First-principles data

- Y3Ag2In [P4/mmm], (1 0 1)-oriented surface, 6.8 Å film: HSE06 hybrid DFT D(E) averaged from about 0.2 eV below to about 0.2 eV above E_F 0.521 states/eV per atom
- Cs2Pb2STe2 [C2/m], (010) surface, 10.5 Å film: HSE06 hybrid DFT conduction band minimum below the vacuum level 2.11 eV
- SrCa2Zn2Si2 [R-3m], (11-20)-oriented surface, 4.2 Å film: r2SCAN meta-GGA mean NN distance 2.646 Å, film thickness measured between the outermost atomic centers 2.191 Å, shortest interatomic distance 2.347 Å
- NbO [Pm-3m], Ba substituting for Nb, 1 in 12: DFT (PBEsol) D(E) averaged from about 0.4 eV below to about 0.4 eV above E_F 0.372 states/eV per atom
- Sr3Li2AuSn3 [R32]: r2SCAN meta-GGA atomic volume 27.7 Å³/atom
- TiGa2 [I4_1/amd], (0 0 1)-oriented surface, 6.0 Å film: vdW-DF-cx work function φ 4.00 eV
- ZrIn2Ga [I4/mmm], (1 0 0)-oriented surface, 6.1 Å film: DFT (PBEsol) D(E) averaged from about 0.2 eV below to about 0.2 eV above E_F 0.725 states/eV per atom
- CaPt2AuO6 [C2/m], B substituting for O (3-fold site), 1 in 18: DFT (PBEsol) unit-cell edge length a 7.214 Å, b-axis length 10.27 Å, length of lattice vector c 3.314 Å, average distance from the dopant site to its 3 nearest neighbors 1.972 Å, relative change in mean atomic volume 0.818 %
- Pb5Se2Te3 [I4/mmm]: DFT-LDA formation enthalpy -0.41 eV atom⁻¹
- Ru2CoCu [P-6m2], (11-20) surface, 3.9 Å film: DFT-LDA magnetic moment 0.65 μB/atom
- NiCu4Al2 [Cm], (0 1 0)-oriented surface, 8.9 Å film: r2SCAN meta-GGA D(E) averaged from about 0.2 eV below to about 0.2 eV above E_F 0.337 states/eV per atom
- Cu4Al3 [R-3]: DFT (PBEsol) incompressibility 138 GPa
- tetragonal manganese mononitride, substitutional copper on the manganese site, 1 in 16: r2SCAN+rVV10 substitution energy 2.51 eV
- HfTi4NbN6 [P4mm], neutral niobium antisite on the titanium site (site 1 of 4), 48-atom cell, from the pure elements: HSE06 hybrid DFT (remark: doubtful: it includes the strain energy of another functional's geometry) energy of formation 1.26 eV
- ThPt2B2C [I4/mmm]: r2SCAN meta-GGA formation enthalpy -0.73 eV atom⁻¹
- MoFePtNi [I-4m2]: r2SCAN meta-GGA (remark: doubtful) D(E) averaged from about 0.2 eV below to about 0.2 eV above E_F 0.772 states/eV per atom, mean Fermi speed 2.811 10⁵ m/s, spin polarization near the Fermi level -12.07 %, maximum site-projected spin moment 2.851 μB
- Nb8SnAu3C4 [Imm2]: PET-OMat-S (machine-learned potential) atomic volume 15.5 Å³/atom
- Fe5Ni [P-1]: r2SCAN meta-GGA unit-cell edge length a 2.869 Å, b-axis length 4.745 Å, length of lattice vector c 5.671 Å, crystal density 8.030 g/cm3, mean NN distance 2.469 Å, average nearest-neighbor distance around Ni (CN = 8) 2.472 Å
- Ta2NbVS10 [Pm]: r2SCAN+D3(BJ)+SOC ΔH_mix relative to Nb3VS10 (Pm) and Ta3VS10 (Pm) -1.073 meV/atom
- SrAu4In [F-43m]: BEEF-vdW D(E) averaged from about 0.4 eV below to about 0.4 eV above E_F 0.493 states/eV per atom, VRH shear modulus G 13.94 GPa, isotropic Young's modulus in the Voigt–Reuss–Hill (VRH) scheme 38.98 GPa, elastic constant C11 77.46 GPa, elastic constant C12 56.91 GPa, elastic constant C44 17.10 GPa
- CsRbV2N4 [F-43m]: DFT (PBEsol) (remark: doubtful) harmonic average of the effective mass of holes over crystal directions 0.252 m₀
- Zr5Cu3 [P4/mmm], neutral oxygen at an interstitial site, 32-atom cell: DFT (PBEsol) D(E) averaged from about 0.4 eV below to about 0.4 eV above E_F 0.843 states/eV per atom
- ordered Hf0.25Zr0.5Ti0.25N [P-6m2], (11-20)-oriented surface, 6.2 Å film: r2SCAN+SOC D(E) averaged from about 0.2 eV below to about 0.2 eV above E_F 0.475 states/eV per atom
- FrAgSnCl6 [P312]: HSE06 hybrid DFT atomic volume 36.3 Å³/atom
- Nb4Ru5Zn [P4/mmm], (101) surface, 12.3 Å film: r2SCAN meta-GGA surface formation energy 2.58 J/m2
- SrScP, (100) surface slab, about 10 Å thick (on the ordered crystal's own axes), with Sn for the outermost Sc: vdW-DF3-opt1 D(E) averaged from about 0.2 eV below to about 0.2 eV above E_F 0.867 states/eV per atom
- WZnAl2 [I-4m2], (1 0 0)-oriented surface, 9.2 Å film: r2SCAN meta-GGA mean NN distance 2.599 Å, film thickness measured between the outermost atomic centers 7.556 Å, shortest interatomic distance 2.554 Å
- MnGaGe [I4/mmm], (001) surface, 11.5 Å film: HSE12s work function φ 4.66 eV
- Zr4PdAu [P4/mmm], (110) surface, 7.0 Å film: DFT (PBEsol) work function φ 3.81 eV
- PbZrO3 (PZO) [Pbam]: r2SCAN-L calculated max. energy gap near E_F 3.062 eV, calculated HOMO-LUMO energy gap ΔE_HL 3.062 eV
- Sr2UCu2S5 [C2/m], (0 1 0)-oriented surface, 5.9 Å film: HSE06 hybrid DFT (remark: doubtful: it includes the strain energy of another functional's geometry) surface formation energy 0.91 J/m2
- CrTaC2 [R-3m]: DFT (PBEsol) D(E) averaged from about 0.4 eV below to about 0.4 eV above E_F 0.571 states/eV per atom, spin polarization near the Fermi level 36.17 %, maximum site-projected spin moment 1.514 μB